Calculated properties

Sc5AuAg4 (No. 123) | DFT (r2SCAN) | calculated bandgap energy: 0.00 eV
HgInN3O6 (No. 146) | hybrid DFT (HSE06) | calculated bandgap energy: 2.66 eV
LaAu4Ag (No. 216) | SCAN | calculated bandgap energy: 0.00 eV
BaPtSi (No. 198) | WC | calculated bandgap energy: 0.00 eV
Y4PdAu2Zn (R-3m) | hybrid DFT (HSE06) | calculated bandgap energy: 0.00 eV
ordered PbS0.75Te0.25 (No. 38) | DFT (PBEsol) (remark: doubtful: the gap is so narrow that the bands may be crossed or inverted) | calculated bandgap energy: 0.07 eV
RuNi3 (Pm-3m), on the lattice of RuPd3 | OFR2 | calculated bandgap energy: 0.00 eV
Mn3IrRhS8 (No. 8), at 4 GPa | HSEsol (remark: doubtful) | calculated bandgap energy: 0.35 eV